DFT results

| compound | symmetry | case | functional | remark | result |
|---|---|---|---|---|---|
| monoclinic HfO2 | P2_1/c, No. 14 | nearest-neighbor Ca(Hf)–Y(Hf) pair | HSE | the host may rearrange around Ca_Hf–Y_Hf(0); the host may rearrange around Ca_Hf(0) | binding energy (positive if they attract) (between neutral defects) 0.80 eV |
| m-ZrO2 | - | nearest-neighbor C(O)–N(O) pair | PBE0 | C_O(+6) may not be converged; a level of C_O–N_O may be missing | binding energy (positive if they attract) (C_O(+6) + N_O(-1) → C_O–N_O(+5)) 3.07 eV |
| monoclinic ordered Hf0.5Zr0.5O2 | Pc, No. 7 | nearest-neighbor La(Hf)–Ta(Hf) pair, an ordered alloy | HSE | some electrons of La_Hf–Ta_Hf(-4) may be the host's own; some electrons of Ta_Hf(-3) may be the host's own | binding energy (positive if they attract) (La_Hf(-1) + Ta_Hf(-3) → La_Hf–Ta_Hf(-4)) -0.17 eV |
| alpha-quartz SiO2 | - | nearest-neighbor F(O)–F(i) pair | HSE | F_i can rearrange into a lower defect | binding energy (positive if they attract) (F_O(+1) + F_i(-1) → F_O–F_i(0)) 3.17 eV; binding energy (positive if they attract) (F_O(-1) + F_i(-1) → F_O–F_i(-2)) -0.61 eV |